Within optB88-vdW, SnSi (P2₁) is found to have a photon energy at which the absorption coefficient reaches 10 μm⁻¹ of 0.916 eV, a reflectance at 589 nm of 64.56 %, a n(589 nm) of 5.084, an extinction coefficient k at 589 nm of 4.513, a n(193 nm) of 0.587 and an extinction coefficient k at 193 nm of 2.261.